Task: estimate the r2SCAN+U result for a disordered solid solution of Ni0.2Mg0.8Au2F8 [P21/c].
Answer: mean magnitude of ms(Ni) inside atomic spheres 1.74 μ_B

Q: What does r2SCAN with HSE06 band edges give for a Li monovacancy in lithium beryllium nitride (LiBeN) [P21/c] (remark: further charges may be stable)?
A: The (0/1-) charge transition level above the VBM is 0.81 eV and the (0/1-) charge transition level below the CBM is 3.09 eV.

Q: What does r2SCAN meta-GGA give for a (11-20)-oriented surface of Y-Mg-Ir-Ag compound Y3Mg3Ir2Ag [P-62m] (terminated by a half layer of Mg over 2 Y and, on the other side, terminated by a half layer of Mg over 2 Mg)?
A: The average surface energy of the two slab faces is 1.13 J m-2 and the half the trace of the mean surface stress tensor (tensile positive) is 1.6 N/m.

Task: estimate the r2SCAN+rVV10 result for the (100) La6SiP4 surface [Cmcm] (terminated by La6SiP4 over La6SiP4).
Answer: perpendicular relaxation of the outermost silicon atoms away from the slab's central plane -0.57 Å and perpendicular relaxation of the outermost phosphorus atoms away from the slab's central plane -0.08 Å

Q: What does r2SCAN meta-GGA give for the (001) calcium titanium trioxide surface [Cmcm] (terminated by Ca2O2 over O, from the bulk band edges)?
A: The electron affinity (EA) is 1.69 eV.

Q: What does HSE06 hybrid DFT give for V3O6(AsO4) [P-4m2]?
A: The calculated monolayer band gap is 3.33 eV.

Task: estimate the r2SCAN meta-GGA result for the (001) Zr6C3N2 surface [C2/m] (terminated by 2 N over 3 Zr).
Answer: work function Φ 5.28 eV

Task: estimate the r2SCAN+U result for the (100) surface of Mn5O8 [C2/m] (ending in Mn over 4 O, from the bulk band edges).
Answer: VBM depth below vacuum 4.77 eV

Task: estimate the r2SCAN with HSE06 band edges result for an O monovacancy in diindium trioxide [Pbcn] (4c lattice site at (0, 0.96, 0.25) in reduced coordinates) (remark: further charges may be stable).
Answer: (2+/1+) charge transition level above the VBM 2.42 eV, (2+/1+) charge transition level below the CBM 0.06 eV, (1+/0) charge transition level above the VBM 2.46 eV and (1+/0) charge transition level below the CBM 0.01 eV

Task: estimate the r2SCAN+U result for a disordered solid solution of YV0.875Al0.125O3 [Pnma].
Answer: average first-neighbour V–O interatomic distance 2.02 Å and average first-neighbour Al–O interatomic distance 1.94 Å

Q: What does r2SCAN meta-GGA give for the (001) surface of Tb2Mo3Si4 [P21/c] (ending in half a plane of Mo over Tb)?
A: The γ_surf is 2.17 J m-2.

Task: estimate the r2SCAN with HSE06 band edges result for a substitutional Ba impurity at the Rb site in rubidium thorium molybdenum oxide (Rb4ThMo4O16) [C2/c] (frac. coords [0.23, 0.25, 0.65], Wyckoff symbol 8f) (remark: further charges may be stable).
Answer: spectral width of the emission at T = 300 K (h⁺ capture, initial q = 0) 0.77 eV